First-principles data

crystal & symmetry & case & theory & remark & result \\
\hline
Sc$_{2}$Nb$_{2}$Fe$_{2}$SiGe$_{3}$ & Cm, no. 8 & - & DFT (PBEsol) & - & cell volume per atom 16 Å^3/atom \\
ZnCdHgO$_{3}$ & C2/m, no. 12 & - & DFT (LDA) & doubtful: it includes the strain energy of another functional's geometry & formation enthalpy -1.1 eV atom⁻¹ \\
titanium(I) fluoride & R$\bar{3}$m, no. 166 & 2D sheet, 1 layer & r2SCAN+D3(BJ) & - & work function φ 4.1 eV \\
Hf$_{2}$Nb$_{2}$Ti$_{3}$C$_{7}$ & R$\bar{3}$m, no. 166 & B on the C site (BC) (next to 3 Hf and 3 Nb), 4.76% B & WC & - & density of electronic states g(E) within roughly 0.4 eV on either side of the Fermi level 0.230 states/eV per atom \\
Ta$_{2}$WMn & Fm$\bar{3}$m, no. 225 & - & hybrid DFT (HSE06) & - & formation enthalpy 0.3 eV atom⁻¹ \\
CdHfF6 & Fm-3m & - & DFT (r2SCAN) & - & cell volume per atom 19 Å^3/atom \\
AlBN$_{2}$ & P3m1, no. 156 & neutral vacant B site (VB), 36-atom cell, from the pure elements & DFT (PBEsol) & doubtful & E$_{form}$ 6.6 eV \\
Hf$_{4}$Zr$_{2}$CN$_{5}$ & C2/m, no. 12 & P on the N site (PN) (site 2 of 3), 1 in 15 & MACE-MPA-0 (machine-learned potential) & - & energy of substitution 2.6 eV \\
Pt$_{2}$NiSi$_{4}$ & R$\bar{3}$m, no. 166 & (11$\bar{2}$0) facet, 9.4 Å film & vdW-DF-cx & doubtful: it includes the strain energy of another functional's geometry & specific surface energy 1.6 J m⁻² \\
CaAg$_{2}$S$_{2}$ & P$\bar{3}$m1, no. 164 & (11$\bar{2}$0) facet, 6.2 Å film & LDA+SOC & - & theoretical band gap 1.0 eV \\
SnPt$_{3}$SSe$_{7}$ & P3m1, no. 156 & neutral vacant Se site (VSe) (site 4 of 7), 36-atom cell, from the pure elements & MACE-MPA-0 (machine-learned potential) & doubtful: it includes the strain energy of another functional's geometry & E$_{form}$ 1.5 eV \\
L12 TiPt$_{3}$ & Pm$\bar{3}$m, no. 221 & - & r2SCAN+SOC & - & density of electronic states g(E) within roughly 0.4 eV on either side of the Fermi level 0.658 states/eV per atom \\